First-principles data

Calculations on TaSeS in R3m with r²SCAN+rVV10 yield a layer thickness between outermost nuclei of 3.21 Å, a layer strain when freed of 0.0 %, a layer spacing in the crystal of 6.30 Å and a shortest contact between layers of 3.65 Å.
Calculations on Nb<sub>2</sub>PtS<sub>6</sub> in C2/m with r²SCAN+rVV10 yield a layer thickness between outermost nuclei of 3.65 Å, a layer spacing in the crystal of 5.87 Å and a shortest contact between layers of 3.37 Å.
Calculations on Y<sub>4</sub>N<sub>3</sub> in R-3m with r²SCAN+rVV10 yield a layer thickness between outermost nuclei of 8.21 Å, a layer strain when freed of -0.2 %, a layer spacing in the crystal of 11.49 Å and a shortest contact between layers of 3.86 Å.
Calculations on MnTi2Te6 in C2/m with r²SCAN+rVV10 yield a layer thickness between outermost nuclei of 3.49 Å, a layer spacing in the crystal of 6.43 Å and a shortest contact between layers of 3.81 Å.
With r²SCAN+rVV10, we obtain for MnSb<sub>4</sub>Se<sub>7</sub> in Cm a layer thickness between outermost nuclei of 10.18 Å, a layer spacing in the crystal of 12.15 Å and a shortest contact between layers of 3.24 Å.
Calculations on SnPO3F in P21/c with r²SCAN+rVV10 yield a layer thickness between outermost nuclei of 4.70 Å, a layer spacing in the crystal of 6.22 Å and a shortest contact between layers of 2.66 Å.
With r²SCAN+U+rVV10, we obtain for In<sub>2</sub>VCl<sub>2</sub>F<sub>2</sub> in C2/m a layer thickness between outermost nuclei of 3.68 Å, a layer spacing in the crystal of 6.73 Å and a shortest contact between layers of 3.72 Å.
With r²SCAN+rVV10, we obtain for NiSe<sub>5</sub> in Cmmm a layer thickness between outermost nuclei of 3.81 Å, a layer spacing in the crystal of 6.65 Å and a shortest contact between layers of 3.36 Å.
With r²SCAN+rVV10, we obtain for palladium sulfate in Cc a layer thickness between outermost nuclei of 1.79 Å, a layer strain when freed of 0.0 %, a layer spacing in the crystal of 4.38 Å and a shortest contact between layers of 2.96 Å.
Calculations on C<sub>12</sub>H<sub>14</sub>CaN<sub>2</sub>O<sub>8</sub> in C2/m with r²SCAN+rVV10 yield a layer thickness between outermost nuclei of 12.15 Å, a layer spacing in the crystal of 8.34 Å and a shortest contact between layers of 1.79 Å.
With r²SCAN+rVV10, we obtain for antimony oxysulfide in P-1 a layer thickness between outermost nuclei of 3.33 Å, a layer spacing in the crystal of 5.36 Å and a shortest contact between layers of 3.56 Å.
Calculations on zirconium tritelluride in Cmcm with r²SCAN+rVV10 yield a layer thickness between outermost nuclei of 6.78 Å, a layer spacing in the crystal of 10.27 Å and a shortest contact between layers of 4.03 Å.